Crystal; Case; Method; Remark; Result
germanium; In_Ge center, experimental lattice constants, q = -1; r2SCAN; "such values missed their lab check; one k-point can split like atoms by about 0.3 eV"; "initial-state chemical shift of the Ge 2p binding energy with respect to the defect-free host, averaged over 4 atoms located 2.6 Å from the center of the defect -0.67 eV; initial-state chemical shift of the Ge 2p binding energy with respect to the defect-free host, averaged over 11 atoms located 4.0 Å from the center of the defect -0.25 eV"
zinc blende GeSi; Zr_Si center, ordered alloy, charge state 0; r2SCAN; "such values missed their lab check; one k-point can split like atoms by about 0.3 eV"; "initial-state chemical shift of the Ge 2p binding energy with respect to the defect-free host, averaged over 3 atoms located 2.6 Å from the center of the defect -0.58 eV; initial-state Ge 2p core-level binding energy shift relative to the pristine crystal for an atom 2.9 Å from the defect center -0.17 eV; initial-state chemical shift of the Si 2p binding energy with respect to the defect-free host, averaged over 3 atoms located 3.2 Å from the center of the defect 0.12 eV; initial-state chemical shift of the Ge 2p binding energy with respect to the defect-free host, averaged over 3 atoms located 3.8 Å from the center of the defect 0.17 eV; initial-state chemical shift of the Si 2p binding energy with respect to the defect-free host, averaged over 5 atoms located 4.2 Å from the center of the defect -0.02 eV; initial-state Ge 2p core-level binding energy shift relative to the pristine crystal for an atom 5.5 Å from the defect center 0.13 eV"